We ran r2SCAN+rVV10//rev-vdW-DF2 on atomic Si on CO-precovered Rh(111) (7.9 CO/nm²) (A = 1.01 nm²) (remark: the same calculation in rev-vdW-DF2 missed its lab check on clean surfaces; the slab's lower magnetic state isn't used) and found that its reaction energy of formation from gaseous SiH$_{4}$ and gaseous H$_{2}$ is -0.95 eV and its adsorption energy difference from the bare surface (positive if weaker) is 0.59 eV.
We ran HSE06 on a Si vacancy near the interface of SiO2 on 4H-SiC(11-20) (3.8 Å into the 4H-SiC from interface 2, at a site bonded to 4 C, Fermi level at the VBM of 4H-SiC, against Si) (remark: one site in one model; not checked against measurements) and found that its formation energy for a defect charge of -1 is 9.49 eV, its formation energy for a defect charge of -2 is 11.79 eV, its formation energy for a defect charge of -3 is 14.60 eV and its formation energy for a defect charge of -4 is 17.97 eV.